First-principles data

Formula, Space group, System, Method, Remark, Result
electron-impact cracking of MoClI gas to MoCl⁺ + I + 2e⁻, -, -, B2GP-PLYP-D3(BJ)//ωB97X-D3(BJ), "not checked against measurements; includes a large, rough spin-orbit shift", thermochemical threshold energy at 0 K 10.79 eV
PtAl2, Fm-3m, interstitial Pt, r²SCAN, not checked against measurements, migration volume 7.2 Å³; Vineyard attempt frequency 4.5 THz; magnitude of the saddle's imaginary frequency 2.4 THz
bond-breaking step that turns adsorbed CH3I into adsorbed CH3 plus iodine adatom on Co/Si-terminated CoSi(100), -, -, RPBE//rev-vdW-DF2, not checked against measurements, reaction energy (each species adsorbed separately) -0.93 eV
a-In-Ga-Zn-O (In:Ga:Zn = 1:3:6) containing an H_i defect, -, "charge state -1, H bonded to Ga (1.57 Å) and In (2.44 Å), closest O 2.53 Å away from H", r²SCAN, a learned potential made the glass; this method's wavenumbers just missed their lab check, highest harmonic wavenumber of H 1890 cm-1; Bader charge of H -0.43 e
amorphous InGaZnO_x (In/Ga/Zn molar ratio 1/3/2), -, "O atom (bonded to 1 In, 1 Ga and 1 Zn at 1.84 to 2.09 Å), melt-quench model no. 4, without defects", r²SCAN, such values missed their lab check; a learned potential made the glass, quadrupole coupling C_Q of ¹⁷O 4.96 MHz; field-gradient asymmetry η 0.29
amorphous In-Zn-O with In:Zn = 1:3, -, "In atom (neighbours O at 2.00, 2.07, 2.11, 2.23 and 2.24 Å; nearest metal In at 3.18 Å; 3.2 Å from the defect) at interstitial H (charge 0; as H on metal; nearest metals Zn at 1.7 Å, Zn at 1.8 Å, Zn at 2.8 Å, Zn at 2.9 Å and In at 2.9 Å)", r²SCAN, a learned potential made the glass; the structure isn't a minimum in HSE06; this form is never the stable one in HSE06, net s spin on the atom (in its PAW sphere) -0.001 electrons; net p spin on the atom (in its PAW sphere) -0.001 electrons; net d spin on the atom (in its PAW sphere) 0.000 electrons
CpH adsorbed on Sc/Si-terminated ScSi(010) (axes c < a < b), -, -, RPBE//rev-vdW-DF2, the same calculation in rev-vdW-DF2 missed its lab check, adsorption energy (negative if bound) -0.31 eV; formation energy (against CH4(g) and H2(g)) 6.19 eV
gas-phase reaction Fe(C6H6)(C4H6) → Fe(C4H6) + C6H6, -, C4H6: butadiene, r²SCAN-D4//PBE0-D3(BJ), not checked against measurements, bond dissociation enthalpy at 298 K 230.4 kJ/mol
elementary step CHNC(CH3)NC* + * → CH3CNCH* + CN* on Ir(111), -, -, harmonic transition-state theory on r²SCAN+rVV10//rev-vdW-DF2, the same calculation in rev-vdW-DF2 missed its lab check on barriers, "log10 of the forward rate constant in s⁻¹ (200 °C) -4.2; log10 of the forward rate constant in s⁻¹ (300 °C) -1.1; log10 of the forward rate constant in s⁻¹ (400 °C) 1.0; log10 of the backward rate constant in s⁻¹ (300 °C, per site at unit coverages) 6.6"
O-vacancy defect near the interface of an amorphous HfO2 film on amorphous InGaZnO4, -, "1.0 Å into the amorphous InGaZnO4 from interface 1, total charge +2, reaction: H in the O vacancy + H on a nearby anion → the vacancy + H2", r²SCAN + transition-state theory with a kT/h prefactor, one path at one site in one model; not checked against measurements, log10 of the zero-point-corrected forward rate per second (at 125 °C) -11.8; log10 of the zero-point-corrected forward rate per second (at 400 °C) -1.5; log10 of the zero-point-corrected reverse rate per second (at 125 °C) 6.5; log10 of the zero-point-corrected reverse rate per second (at 400 °C) 9.4
InGaZnO4 in a low-density amorphous state at 4.75 g/cm³, -, "H atom (of a hydroxyl; nearest O at 0.993 and 1.84 Å; its O has Zn at 2.01 Å (which has 4 O), Ga at 2.15 Å (5 O), In at 2.30 Å (5 O)) at interstitial H (charge +1; as a hydroxyl; nearest metals Zn at 2.5 Å, Ga at 2.6 Å, Zn at 2.6 Å, In at 2.6 Å and In at 2.8 Å)", r²SCAN, "such values missed their lab check, which had only other elements; a learned potential made the glass", quadrupole coupling C_Q of ²H 0.215 MHz; field-gradient asymmetry η 0.02
decomposition of the AlCl adsorbate to Al and Cl adatoms on molybdenum (111), -, -, harmonic transition-state theory on rev-vdW-DF2, this method missed its lab check on barriers, "log10 of the forward rate constant in s⁻¹ (200 °C) 11.3; log10 of the forward rate constant in s⁻¹ (300 °C) 11.5; log10 of the forward rate constant in s⁻¹ (400 °C) 11.7; log10 of the backward rate constant in s⁻¹ (300 °C, per site at unit coverages) 8.2; log10 of the reaction probability per collision from the gas (300 °C) 0.0"